Computed values

DFT-PBEsol run on a single Co adatom on Ru(0001) with W in a quarter of its top layer (remark: the same calculation in r2SCAN+rVV10 missed its lab check on metal adatoms; the added element's arrangement is assumed) finished: Eb of the adatom relative to the free atom (negative = bound) = -4.913 eV
DFT-r2SCAN run on a-InGaZnO4 (cooling rate 3 K/ps), Zn atom (bonded to 4 O; 3.00 Å from the defect) at interstitial H (charge -1; as H on metal; nearest metals Zn at 1.6 Å, Ga at 1.7 Å, Zn at 3.0 Å, Ga at 3.2 Å and In at 3.3 Å) (remark: such values missed their lab check; a learned potential made the glass; usually not the lowest form at this charge) finished: ⁶⁷Zn quadrupole coupling constant (C_Q) = 26.7 MHz, EFG asymmetry parameter η = 0.57
DFT-r2SCAN run on orthorhombic CaAg2 [Imma, no. 74] (remark: not checked against measurements) finished: (ħω_p,a)² = 34.6 eV², (ħω_p,b)² = 22.8 eV², cc component of the squared intraband plasma frequency, (ħω_p,cc)² = 26.0 eV²
ωB97M-V/SMD//B3LYP-D4 run on OH⁻ attack in water that cleaves the Ge–O bond of Ge(OH)3-OSiH3 (a molecular model of SiGe oxide), associative attack at 1 molar etchant, with 6 more water molecules included explicitly (remark: this method missed its lab check) finished: ΔG of the reactant complex vs. separated reactants (25 °C) = -16.8 kJ/mol, Gibbs free energy of the first transition state (Ge-O bond formation) relative to the separated reactants at 25 °C = 11.2 kJ/mol, G(first intermediate, adduct) − G(separated reactants) at 25 °C = 8.3 kJ/mol, ΔG(IM2) relative to isolated reactants (adduct, T = 25 °C) = -30.3 kJ/mol, Gibbs free energy of TS3 (Ge-O bond cleavage) relative to the separated reactants at 25 °C = 2.5 kJ/mol, G_rel of the product complex (25 °C, reference: infinitely separated reactants) = -19.1 kJ/mol
DFT-r2SCAN run on amorphous mixed oxide of indium, gallium and zinc in the atomic proportions 4:1:1, O atom (bonded to 2 In, 1 Ga and 1 Zn; 3.05 Å from the defect) at an O vacancy (charge +2; the missing O was bonded to 4 In; nearest metals In at 2.0 Å, In at 2.6 Å, In at 2.6 Å, In at 2.7 Å and In at 3.6 Å) (remark: such values missed their lab check; a learned potential made the glass; includes a lasting rearrangement of the glass) finished: C_Q(¹⁷O) = 2.93 MHz, EFG asymmetry parameter η = 0.70
DFT-r2SCAN run on cubic C [Fd-3m, no. 227], substitutional palladium atom, μ_tot(q = +2) = 0 μB, μ_tot(q = +1) = 1 μB (remark: such energies were too low in their lab check) finished: vertical PL energy, conduction band electron captured by the defect at q = +2 = 3.50 eV, vertical photoionization energy for electron emission from charge state +1 = 3.96 eV, vertical emission energy for recombination of a valence band hole with the defect in charge state +1 = 0.40 eV, vertical excitation energy from the VBM to the defect level, initial charge state +2 = 0.86 eV
binary-encounter-Bethe (BEB) theory on Hartree-Fock orbitals with an ωB97M-V threshold run on gaseous SiO(OH)2, name: dihydroxooxosilicon (remark: this method missed its lab check) finished: maximum total ionisation cross section by electron impact = 7.38 Å²
r2SCAN on r2SCAN+rVV10 geometries run on hydroxylated monoclinic ZrO2(-111) surface (4.5 bridging OH/nm²), Ta atom (in Cl4Ta; bonded to 4 Cl, and to 2 O of the surface) of the adsorbed product of the step O-H* + TaCl5 → O-TaCl4* + HCl, adsorption density 0.75 nm⁻² (remark: the product may have lower forms) finished: Q_Bader of Ta (ground state) = 2.64 e, Bader charge on Ta in the core-hole state, including the charge of the hole = 2.42 e, screening electrons gained by the adsorbate with the core hole (Bader count, which overstates charge transfer) = 0.57